First-principles data

MS-PBEl run on TaCr2 in Fd-3m, No. 227 finished: density of states within about 0.4 eV of the Fermi level = 0.963 states/eV per atom
HSE12s run on Al4Zr2C5 in R-3m, No. 166, Pt atom occupying an Al lattice site (site 2 of 2), dopant: Pt, 25% finished: density of states within about 0.4 eV of the Fermi level = 0.104 states/eV per atom
r2SCAN run on In3AlN2P2 in Pmm2, No. 25, neutral In vacancy (site 2 of 2), 32 atoms/cell finished: density of states within about 0.4 eV of the Fermi level = 0.307 states/eV per atom
PBEsol run on Hf4ZrTiN6 in P3 finished: density of states within about 0.4 eV of the Fermi level = 0.272 states/eV per atom
mBEEF run on La2RhPtP2 in P3m1, neutral Rh-on-P antisite (next to 3 Rh), 54-atom cell finished: density of states within about 0.4 eV of the Fermi level = 0.446 states/eV per atom
PBEsol run on La2Zn4GaAl3 in P-4m2 finished: density of states within about 0.4 eV of the Fermi level = 0.310 states/eV per atom
OFR2 run on W2TiSi2C5 in P3m1, No. 156 finished: density of states within about 0.4 eV of the Fermi level = 0.426 states/eV per atom
LDA run on BaMg2AgIn in I4mm, No. 107, neutral O at an interstitial site, 45 atoms/cell finished: density of states within about 0.4 eV of the Fermi level = 0.665 states/eV per atom
optB88-vdW run on ZrNb2WN4 in P3m1, Ta substituting for Nb (site 1 of 2), 1 in 8 finished: density of states within about 0.4 eV of the Fermi level = 0.312 states/eV per atom
r²SCAN+rVV10 run on Cr4AgZnSe8 in I-4m2, No. 119, Bi atom occupying a Se lattice site (next to 1 Ag and 3 Cr), substituted fraction x = 1/16 finished: density of states within about 0.4 eV of the Fermi level = 0.247 states/eV per atom, spin polarisation near the Fermi level = 35.87 %, net spin moment of the cell = 24.21 μB, largest spin moment on one atom = 3.112 μB
r2SCAN run on θ-TaN in P-6m2, Pd substituting for Ta, 1 in 18 finished: density of states within about 0.4 eV of the Fermi level = 0.124 states/eV per atom
r2SCAN run on MgLa4Zn in P4/mmm, No. 123, Sn atom occupying a Mg lattice site, substituted fraction x = 1/4 finished: density of states within about 0.4 eV of the Fermi level = 1.198 states/eV per atom
r2SCAN run on TiRh5Zn2 in I4/mmm finished: density of states within about 0.4 eV of the Fermi level = 0.592 states/eV per atom
r2SCAN run on AlB2-type yttrium diboride, F atom occupying a B lattice site, substituted fraction x = 1/36 finished: density of states within about 0.4 eV of the Fermi level = 0.301 states/eV per atom
TASK run on PtGaAl4 in Fddd, No. 70, neutral Al-on-Ga antisite defect, 24 atoms/cell finished: density of states within about 0.4 eV of the Fermi level = 0.216 states/eV per atom
r²SCAN+D3(BJ)-ATM run on Cu3AsS3Se in Cm, No. 8 finished: density of states within about 0.4 eV of the Fermi level = 0.212 states/eV per atom